First-principles data

TaFe6Cd (P4/mmm) by PET-OMat-S (machine-learned potential) => lowest zone-centre optic mode frequency (negative when imaginary) 91.16 cm^-1